HSE06 hybrid DFT predicts that SrZr(AsO4)2 in C2/m has a calculated smallest valence-to-conduction band separation at the same k-point of 5.41 eV and a calculated band gap with SOC of 5.41 eV.
HSE06 hybrid DFT predicts that CsYGeSe3 in P21/m has a calculated smallest valence-to-conduction band separation at the same k-point of 1.61 eV and a calculated band gap with SOC of 1.51 eV.
HSE06 hybrid DFT predicts that AgBr4KNa2 in Cmcm has a calculated smallest valence-to-conduction band separation at the same k-point of 4.15 eV and a calculated band gap with SOC of 4.08 eV.
HSE06 hybrid DFT predicts that Fr2LiMn3F12 in R-3 has a calculated smallest valence-to-conduction band separation at the same k-point of 3.70 eV and a calculated band gap with SOC of 3.62 eV.